1. HfZrO4 in Pc, fluorine on the oxygen site complexed with titanium on the hafnium site (FO–TiHf), polar orthorhombic phase, Hf and Zr in alternate (001) planes, charge 0, spin 1/2, on the O site with 2 Hf and 1 Zr at a mean 2.11 Å, about C1 symmetry, nucleus: O with 1 Ti at 2.10 Å, 1 Hf at 2.11 Å and 2 Zr at 2.14 to 2.24 Å, 2.1 Å from the atom with the most spin: PBEsol on HSE06 geometries ¹⁷O hyperfine coupling (A_xx + A_yy + A_zz)/3 2.65 MHz, ¹⁷O anisotropic hfi parameter (A∥ − a)/2 -3.50 MHz, electric quadrupole interaction constant eQV_zz/h of O-17 -0.55 MHz, spin density integrated over the atom's Voronoi cell 0.028 electrons
2. surface step AlH(CH3)2Cl* + NiCl* → Al(CH3)2Cl* + NiHCl* on the aluminum-terminated (10-11) face of Ni2Al3: RPBE//rev-vdW-DF2 (remark: this method puts whole depositions too far uphill) ΔE_rxn (species adsorbed separately) 0.13 eV